Computed values

When La_Zr–N_O in zircon (ZrSiO4) (charge +1, spin 1/2, about C1 symmetry, nucleus: O with 1 N at 1.37 Å, 1 Si at 1.75 Å and 1 Zr at 2.28 Å, 1.37 Å from the atom with the most spin) is calculated with HSE06 (remark: a lower, rearranged state exists), the isotropic hyperfine parameter a for ¹⁷O is -17.8 MHz, the anisotropic ¹⁷O hyperfine coupling constant b (A∥ = a + 2b) is -26.8 MHz, the CQ(¹⁷O) is -12.1 MHz, the η is 0.41, the Voronoi atomic spin population ρ is 0.144 electrons and the PAW-sphere s spin population of the atom is 0.003 electrons. When an N atom (bonded to 2 H and C, and to La of the surface; donating 2 H bonds to O) of intact adsorbed aniline on bare hexagonal La2O3(0001) (coverage 0.83 per nm²) is calculated with r2SCAN ΔSCF on r2SCAN+rVV10 geometries (remark: its lab check passed, but had no case like this; a little less sure, as it converged slowly), the N 1s core-level binding energy (CLBE, from the surface's pre-adsorption vacuum level, aligned to one measured peak) is 404.10 eV. We ran r2SCAN+rVV10 on P21/c ZrO2 with 3.12% of the cations replaced by Ge and 3.12% by Sn (stress-free, Zr30GeSnO64 SQS supercell, one configuration) and found that its mean static dielectric constant at fixed strain is 19.7, its lowest principal static dielectric constant at constant strain is 16.2, its middle principal static relative permittivity at fixed strain is 20.2 and its largest principal low-frequency dielectric constant, clamped (fixed strain) is 22.6. We ran PBEsol on r2SCAN geometries on Ca diffusing by the vacancy mechanism in trigonal Nb2N [P-31m] (Nb-substitutional, in a pair with V_Nb, rich limits at Δμi = 0 or zero vacancy formation energy, whichever is reached first, without other compounds) (remark: the same calculation in r2SCAN missed its lab check; diffusion in real samples may be far faster) and found that its activation energy of diffusion with equilibrium vacancies, Nb-rich is 6.46 eV and its activation energy of diffusion with equilibrium vacancies, N-rich is 4.85 eV. We ran PBEsol on hexagonal AuSn [P63/mmc] (NiAs-type crystal, [-12-10] shear loading on (10-10), cell otherwise free to relax) (remark: past the first instability in r2SCAN) and found that its Cauchy shear stress τ under 31.5% shear deformation is 3.09 GPa, its Cauchy shear stress τ under 35% shear deformation is 3.18 GPa, its Cauchy shear stress τ under 36.8% shear deformation is 3.14 GPa and its Cauchy shear stress τ under 38.5% shear deformation is 2.98 GPa. We ran r2SCAN+rVV10 on the band of the bend of OH bonded to Si (mixed with the Si-O stretch of O bonded to Mo and Si; 2 modes per cell) at the reacting site before the step O-Mo(NMe2)3* → O-MoH(NMe2)2* + MeN=CH2 (earlier: Mo(NMe2)4 binds at O-H and loses NMe2 as HNMe2) on low-cristobalite SiO2(101) (single-silanol coverage: 4.9 nm⁻²) (A_cell = 1.6 nm²) (remark: not checked against measurements) and found that its IIR per cell (E ⊥ surface) is 87 km/mol. We ran r2SCAN+rVV10//rev-vdW-DF2 on splitting of surface-bound SiHOC(CH3)(CHC(CH3)(O)) into acac* and SiH* on the Co/Si-terminated (110) facet of CoSi2 (acac: acetylacetonate) (remark: not checked against measurements) and found that its ΔE of reaction with adsorbates at infinite separation is -0.33 eV. When Hf_Al–Y_Al in alpha-Al2O3 [R-3c] (charge -1, atom: Y with 6 O at 2.08 to 2.36 Å, part of the defect) is calculated with r2SCAN ΔSCF (remark: such values missed their lab check, which had only other elements), the ΔEB(Y 3d) relative to Y_Al (q = 0) is -1.83 eV, the initial-state contribution to the Y 3d core-level shift relative to substitutional Y on the Al site in charge state 0 is -1.14 eV and the final-state relaxation contribution to the Y 3d BE shift (reference: Y on the Al sublattice at charge 0) is -0.69 eV. When Ga_Hf–W_Hf in HfZrO4 [Pc] (polar orthorhombic phase, Hf and Zr in alternate (001) planes, charge 0, spin 1/2, about C1 symmetry, nucleus: Zr with 7 O at 2.06 to 2.27 Å, 3.39 Å from the atom with the most spin) is calculated with PBEsol on HSE06 geometries, the Voronoi atomic spin population ρ is 0.013 electrons. When the SiH3-elimination step cyclo[CH(SiH3)CHCHCHCH]* → (Cp)* + SiH3* on a Ni/Si-terminated NiSi(010) slab (cell axes ordered b < a < c) is calculated with harmonic transition-state theory on optB88-vdW//rev-vdW-DF2 (remark: the same calculation in rev-vdW-DF2 missed its lab check on barriers), the log10 of the rate constant of the forward reaction in s⁻¹ at 200 °C is 0.3, the log10 of the rate constant of the forward reaction in s⁻¹ at 300 °C is 2.7, the log10 of the rate constant of the forward reaction in s⁻¹ at 400 °C is 4.3 and the log10 of the reactive sticking coefficient at 300 °C is 0.0. When Si dangling-bond defect backed by Ge, O and Si, one each, near the interface of HfO2/SiO2 on Si0.5Ge0.5(001) strained to Si (0.7 Å into the Si0.5Ge0.5 from interface 1, the upper (001) face of Si0.5Ge0.5 against SiO2, total charge 0, reaction: Si-H → H in one of that atom's back bonds) is calculated with HSE06 + transition-state theory with a kT/h prefactor (remark: one path at one site in one model; this method missed its lab check), the log10(kf/s⁻¹) with zero-point energy correction at 125 °C is -14.3 and the log10(kf/s⁻¹) with zero-point energy correction at 400 °C is -2.9. When the gas-phase ligand exchange Al(CH3)2Cl + BCl3 → Al(CH3)Cl2 + BCl2CH3 is calculated with ωB97X-D3(BJ), the length of the newly formed Al–Cl bond in the first product is 2.09 angstrom, the Al-Cl Mayer BO (bond formed, product 1) is 1.21, the Hirshfeld partial charge on the Al atom of the first product is 0.56 e, the B-C bond length in the second product (bond formed by the reaction) is 1.56 angstrom, the MBO(B–C) for the new bond in the second product is 1.21 and the Hirshfeld atomic charge of B in the second reaction product is 0.18 e. When the gas-phase proton-transfer reaction TaBr5 + H2O2 → Ta(OOH)Br4 + HBr is calculated with ωB97M-V//ωB97X-D3(BJ), the Eckart transmission coefficient for the highest-energy transition state at 100 °C is 1.2, the Eckart transmission coefficient for the highest-energy transition state at 200 °C is 1.1, the Eckart transmission coefficient for the highest-energy transition state at 300 °C is 1.1 and the Eckart transmission coefficient for the highest-energy transition state at 400 °C is 1.1. When (Zn, Ge) co-doped layered hexagonal AlN with 25% Zn and 25% Ge on the cation sites, layers held flat (stress-free, Al24Zn12Ge12N48 SQS supercell, one configuration) is calculated with r2SCAN+rVV10, the cell volume normalized per cation site is 20.84 Å^3 and the lattice parameter ratio c/a is 1.331. We ran DD-r2SCAN on As_Al in AlN (spin magnetic moments of 0 and 1 μB in charge states +2 and +1, respectively) (remark: one charge is never the lowest (negative U)) and found that its (2+/+) charge transition level above the VBM is 4.11 eV and its (2+/+) charge transition level below the CBM is 2.53 eV. When F_O–In_Hf in baddeleyite-type HfO2 (charge +1, spin 1/2, on the O site with 3 Hf at a mean 2.08 Å, about C1 symmetry, nucleus: Hf with 7 O at 2.04 to 2.20 Å, 2.14 Å from the atom with the most spin) is calculated with PBEsol on HSE06 geometries (remark: the isotropic part lacks core polarization), the isotropic component of the ¹⁷⁷Hf hyperfine tensor is -13.0 MHz and the ¹⁷⁷Hf dipolar HFC A_dip (A∥ = A_iso + 2A_dip) is -0.37 MHz. We ran rev-vdW-DF2 on C2_ad on the CoAl(110) facet terminated by both Al and Co in the presence of 14.3 preadsorbed aluminum atoms per nm² (lateral cell area: 0.91 nm²) (remark: an adsorbed state may be short-lived) and found that its nearest-neighbour C_ads–Al_surf distance is 1.99 angstrom and its C-C bond length of the adsorbed species is 1.27 angstrom. We ran PBE0-D3(BJ)//ωB97X-D3(BJ) on the gas-phase ion-pair formation e⁻ + Sn(iPr)(NMe2)3 → Sn(iPr)(NMe2)2⁻ + NMe2⁺ (rearranged) + e⁻ (remark: not checked against measurements) and found that its thermodynamic threshold (T = 0 K) is 6.34 eV. When the ligand transfer O* + SOCl2 → O-SOCl* + Cl*, which hands Cl to a top Cu atom (originally bonded to 1 O) on Cu2O (111) surface, no adsorbates (A = 1.24 nm² per surface cell) is calculated with HSE06-D3(BJ)//r2SCAN+rVV10 (remark: not checked against measurements; includes a rearrangement of the surface), the reaction energy referenced to the separated reactants is -2.74 eV. We ran LAK ΔSCF on r2SCAN geometries on an O atom (of a hydroxyl; neighbours In at 2.12 Å (which has 4 O), In at 2.32 Å (5 O), In at 2.60 Å (6 O); H at 0.973 Å; 0.97 Å from the defect) at interstitial H (charge +1; as a hydroxyl; nearest metals In at 2.5 Å, In at 2.7 Å, In at 2.8 Å, Zn at 2.9 Å and Zn at 3.1 Å) in amorphous In-Ga-Zn-O (In:Ga:Zn = 2:1:3) (remark: a learned potential made the glass; without the cell's charged background, about 0.2 eV higher per unit of positive charge) and found that its O 1s binding energy relative to the average for oxygen in the defect-free film is 2.08 eV. When an O atom (bonded to 1 Ga and 2 Zn; 3.44 Å from the defect) at an O vacancy with one H 3.6 Å away (charge -1; as H on metal; the missing O was bonded to 1 Ga and 3 Zn; the metals nearest to the vacant site are Zn at 1.2 Å, Ga at 1.6 Å, Zn at 2.4 Å, Ga at 3.0 Å and Ga at 3.5 Å) in amorphous In-Ga-Zn-O (In:Ga:Zn = 1:3:2) is calculated with LAK on r2SCAN geometries (remark: such values missed their lab check; a learned potential made the glass; metals trap two of the electrons, and in HSE06 such forms are almost never as stable as charge +1), the ¹⁷O QCC (C_Q) is 4.81 MHz. When the reaction 5 Ti(CH3)2Cp2(g) + 12 SiHCl3(g) → Ti5Si3(s) + 9 SiCl4(g) + 10 CpH(g) + 5 C2H4(g) + 6 H2(g) is calculated with rev-vdW-DF2 (remark: this method missed its lab check, putting depositions too far uphill), the electronic energy of reaction is 8.30 eV, the reaction free energy at 200 °C with each gas at 1 bar is -0.63 eV, the reaction free energy at 300 °C with each gas at 1 bar is -2.33 eV and the reaction free energy at 400 °C with each gas at 1 bar is -3.98 eV. When Ni(CH3CH(CH2)NCHCHNCH(CH3)CH3)(iPr-dad) adsorbed on Al-terminated NiAl(100) (iPr-dad: 1,4-diisopropyl-1,4-diazabutadiene) is calculated with rev-vdW-DF2, the largest Ni-C bond length inside the adsorbate is 2.02 angstrom. When the gas-phase ion-pair formation e⁻ + RhCp(C2H4) → RhCp⁻ + C2H4⁺ + e⁻ is calculated with CCSD(T)//ωB97X-D3(BJ) (remark: not checked against measurements; some of this molecule's thresholds have a large triples correction), the thermodynamic threshold (T = 0 K) is 11.72 eV. When Al_C–Mg_C in cubic C [Fd-3m] (charge +1, spin 1, about C3v symmetry, nucleus: Mg with 6 C at 1.99 to 2.25 Å and 1 Al at 2.12 Å, part of the defect, 1.99 Å from the atom with the most spin) is calculated with HSE06 (remark: the isotropic part lacks core polarization), the ²⁵Mg Fermi contact term a_iso is 14.5 MHz and the b(²⁵Mg) = (A∥ − a)/2 is 1.77 MHz. We ran harmonic transition-state theory on optB88-vdW//rev-vdW-DF2 on NH3* dissociation to NH2* + H* on the Ru/Si termination of CsCl-type RuSi(110), N-precovered at 6.2 nm⁻² (lateral cell area: 0.97 nm²) (remark: the same calculation in rev-vdW-DF2 missed its lab check on clean surfaces' barriers; the surface itself rearranges; any barrier to entering the layer is left out) and found that its log10(reaction probability per collision from the gas) at 300 °C, site blocking by the layer ignored is -2.0. When an O atom (neighbours Ga at 1.81 Å (which has 4 O), In at 2.09 Å (6 O), In at 2.13 Å (5 O)) in amorphous In-Ga-O with In:Ga = 3:1 (non-defective cell, melt-quench realization 6, spectrum broadened by 1 eV, photon energies calibrated using the experimental ZnO peak) is calculated with r2SCAN with half a core hole (remark: not checked against measurements; a learned potential made the glass), the O K-edge XAS peak cross-section (1st of 5 peaks) is 1.18 Mb, the σ_abs at O K-edge peak 2 of 5 is 0.88 Mb, the absolute height of the 3rd of 5 oxygen K-edge absorption peaks is 0.99 Mb, the cross section at the 4th of 5 maxima in the O K-edge XANES is 0.64 Mb and the cross section at the 5th of 5 maxima in the O K-edge XANES is 0.54 Mb. When Al_In–Zn_In in c-In2O3 (q = 0, S = 1/2, 6-fold and 6-fold coordinated In sites with mean O–In distances of 2.18 and 2.19 Å, approximate C1 symmetry) is calculated with HSE06 (remark: a lower, rearranged state exists), the integrated spin density summed over all Al sites is -0.01 electrons, the integrated spin density summed over all In sites is -0.02 electrons, the integrated spin density summed over all O sites is 1.03 electrons and the integrated spin density summed over all Zn sites is 0.00 electrons. We ran r2SCAN+rVV10 on a C atom (in C2H6In; bonded to 3 H and In; one of 2 alike) of the adsorbed product of the step InMe3 → InMe2* + Me* on bare Cu(111) surface (surface concentration Γ = 1.14 nm⁻²) (remark: the product may have lower forms) and found that its bonded C–H distance is 1.09 angstrom, its bonded C–In distance is 2.18 angstrom and its z coordinate relative to the highest non-hydrogen atom of the slab without adsorbate is 3.4 angstrom. When a Ga atom (bonded to 4 O; 3.07 Å from the defect) at an O vacancy (charge +2; the missing O was bonded to 3 Ga; nearest metals Ga at 1.6 Å, Ga at 2.1 Å, Ga at 2.2 Å, Ga at 3.1 Å and Ga at 3.3 Å) in amorphous Ga2O3 is calculated with HSE06 on r2SCAN geometries (remark: such values missed their lab check; a learned potential made the glass; includes a lasting rearrangement of the glass; the sign means little, as η is near 1), the ⁷¹Ga QCC (C_Q) is -15.0 MHz. When Al_Ge–Ga_Ge in rutile GeO2 (ground-state structure at each charge state q) is calculated with HSE06 (remark: the supercell may bias an open shell's anisotropy; not checked against measurements), the formation energy sensitivity to equibiaxial tensile strain in the (001) plane for the defect with charge 0, ∂E_form/∂ε is -68 meV/% and the strain coefficient of the formation energy for uniaxial stress along [100], tension positive, charge state q = 0 is -19 meV/%. We ran LAK on r2SCAN geometries on an O atom (bonded to 2 In and 1 Ga; 3.84 Å from the defect) at interstitial H (charge +1; as a hydroxyl; nearest metals Ga at 2.5 Å, In at 2.7 Å, In at 2.9 Å, Zn at 3.1 Å and Ga at 3.1 Å) in amorphous In-Ga-Zn-O (In:Ga:Zn = 2:3:1) (remark: such values missed their lab check; a learned potential made the glass) and found that its ¹⁷O QCC (C_Q) is 4.65 MHz.